When NiPdSn4 (101) (P4/mmm) (3.7 Å thick film) is calculated with HSE06 (remark: doubtful: it includes the strain energy of another functional's geometry), the surface energy per unit area is 0.65 J/m². We ran r2SCAN on PbSe5Sr4 (100) (I4/m) (9.8 Å thick film) and found that its surface energy per unit area is 0.51 J/m². We ran r²SCAN+rVV10 on a Co dopant on a Ni site (Co_Ni) (next to 2 Ag, 4 Cu, 4 Ni and 2 Sn) in AgCu4Ni8Sn3 (Pmmm) (1 of 16 replaced) and found that its density of states within about 0.4 eV of the Fermi energy is 0.499 states/eV per atom. We ran r²SCAN+D3(BJ)-ATM on KLuO2 (P63/mmc) and found that its hole eff. mass (directional harmonic avg.) is 1.313 m_0. When Mo5V2 (001) (C2/m) (13.6 Å thick film) is calculated with r2SCAN, the average nearest-neighbor distance ⟨d_NN⟩ is 2.602 angstrom, the film thickness t from the outermost nuclear positions is 12.43 angstrom and the closest atom–atom distance is 2.472 angstrom. When a Bi dopant on a Nb site (Bi_Nb) in NbPt2 (Immm) (1 of 9 replaced) is calculated with r²SCAN+SOC, the density of states within about 0.4 eV of the Fermi energy is 0.581 states/eV per atom. We ran HSE12s on the (10-11) surface of HfNiSi (R-3m) (7.0 Å film) and found that its theoretical VBM–CBM gap is 0.00 eV. We ran r2SCAN on a Cd dopant on a Ti site (Cd_Ti) in ε-NTi2 (P42/mnm) (1 of 16 replaced) and found that its energy of substitution is 4.05 eV. We ran HSE06 on a Hf dopant on a vanadium site (Hf_V) (next to 8 V) in RhV8 (I4/mmm) (1 of 24 replaced) and found that its energy of substitution is 1.05 eV. When RuSi2Ti2 (100) (P4/mbm) (12.3 Å thick film) is calculated with HSE06, the theoretical VBM–CBM gap is 0.00 eV. We ran HSE06 on popovite (As2Cu5O10) and found that its theoretical largest energy gap near the Fermi level is 3.053 eV, its theoretical energy gap between occupied and unoccupied states is 3.053 eV and its maximum local spin moment is 0.772 Bohr magnetons. When Ag substituting for Bi in rhombohedral BiFeO3 (R3c) (1 in 6) is calculated with HSE06, the theoretical largest energy gap near the Fermi level is 1.165 eV, the theoretical energy gap between occupied and unoccupied states is 1.165 eV, the M_tot per cell is 0.000 Bohr magnetons and the maximum local spin moment is 4.074 Bohr magnetons. We ran r2SCAN on Fe substituting for V (10-fold site) in SrV3O7 (Pmmn) (1 in 12) and found that its energy of substitution is 4.00 eV. When HfMoO8V2 (100) (Cmm2) (9.8 Å thick film) is calculated with PBEsol, the surface energy per unit area is 0.90 J/m². We ran r²SCAN+D3(BJ) on a neutral Se vacancy in As3Se2 (R-3m) (35-atom cell) and found that its density of states within about 0.4 eV of the Fermi energy is 0.337 states/eV per atom. We ran SevenNet-l3i5 (machine-learned potential) on Mg2S2Te3Zn3 (R3m) and found that its Hill shear modulus is 18.08 GPa, its modulus of elasticity (Hill average) is 48.01 GPa, its C11 is 77.07 GPa, its C12 is 36.79 GPa, its C13 is 28.28 GPa and its C33 is 77.54 GPa. We ran HSE06 on Au3In4Sn2 (100) (I-4m2) (7.0 Å thick film) (remark: doubtful: the cell's symmetry or starting geometry may have kept it from a lower structure) and found that its work function is 4.26 eV. We ran r²SCAN+rVV10 on a sheet of MnS6Te2 (C2/m) (2L) and found that its ionisation energy is 5.72 eV. When a P dopant on an O site (P_O) (site 4 of 4) in O8ScTa2Y (C2) (1 of 16 replaced) is calculated with r2SCAN, the lattice parameter a is 6.939 angstrom, the lattice parameter b is 11.01 angstrom, the unit-cell parameter c is 5.068 angstrom, the mean distance between the dopant and the closest atom is 2.411 angstrom and the atomic volume change ΔΩ/Ω_0 is 4.859 %. We ran r2SCAN on a Cd dopant on an Al site (Cd_Al) (12-fold site) in Al6Ir5 (C2/m) (1 of 18 replaced) and found that its lattice parameter a is 7.239 angstrom, its lattice parameter b is 12.80 angstrom, its unit-cell parameter c is 4.230 angstrom, its mean dopant-site bond length (CN = 12) is 2.841 angstrom and its atomic volume change ΔΩ/Ω_0 is 1.312 %. When a Te dopant on an I site (Te_I) (site 1 of 2) in CrCsI3 (Pbcn) (1 of 24 replaced) is calculated with HSE06 (remark: doubtful: it includes the strain energy of another functional's geometry), the energy of substitution is 1.47 eV. We ran r2SCAN on a neutral Zr vacancy defect (Vac_Zr) (site 2 of 2) in ScSe8Zr4 (R-3m) (supercell of 26 atoms) and found that its average displacement of first-nearest-neighbor atoms away from the defect site is -0.029 angstrom and its maximum change in position of a host atom is 0.211 angstrom. We ran r²SCAN+rVV10 on a Cu dopant on a Co site (Cu_Co) in BCo6Zr2 (Fm-3m) (1 of 24 replaced) (remark: doubtful: it includes the strain energy of another functional's geometry) and found that its energy of substitution is 0.52 eV. We ran r2SCAN on a neutral Ge vacancy defect (Vac_Ge) (next to 2 Ni, 4 Pt and 2 Ru) in Ge4NiPt4Ru (Amm2) (vs. pure elements, 30 atoms/cell) and found that its ΔE_f is 1.98 eV. When AsCuOTh (100) (P4/nmm) (3.9 Å thick film) is calculated with HSE06, the theoretical VBM–CBM gap is 0.42 eV. We ran r²SCAN+SOC on a neutral As vacancy defect (Vac_As) in AsCu4LaP2 (P4/nmm) (vs. pure elements, 32 atoms/cell) (remark: doubtful: it includes the strain energy of another functional's geometry) and found that its ΔE_f is 2.11 eV. When a Mo dopant on a Bi site (Mo_Bi) in BiCa2O4 (I41/amd) (1 of 4 replaced) is calculated with PBEsol, the density of states within about 0.4 eV of the Fermi energy is 0.203 states/eV per atom, the electron spin polarization in an energy window around E_F is -12.58 %, the M_tot per cell is 0.919 Bohr magnetons and the maximum local spin moment is 0.096 Bohr magnetons. When Ti11PdIr4 (C2) (middle pair) is calculated with r2SCAN, the shortest Pd–Pd distance is 3.109 angstrom. When a neutral Sn vacancy defect (Vac_Sn) (next to 6 Au) in AuCuSn2 (P-3m1) (supercell of 36 atoms) is calculated with HSE06, the density of states within about 0.4 eV of the Fermi energy is 0.315 states/eV per atom. We ran SG4 on the (11-20) surface of Ru (R-3m) (5.4 Å film) (remark: doubtful: it includes the strain energy of another functional's geometry) and found that its surface energy per unit area is 3.70 J/m². When a sheet of Cu2MoSe4 (I-42m) (layer number N = 1) is calculated with r²SCAN+rVV10, the hole eff. mass (directional harmonic avg.) is 0.448 m_0. When Fe4GeSi7 (Imm2) is calculated with HSE06, the hole eff. mass (directional harmonic avg.) is 0.256 m_0 and the energy relative to the composition-weighted average of FeGe2 and FeSi2 in their P42/mnm forms is 8.249 meV per atom.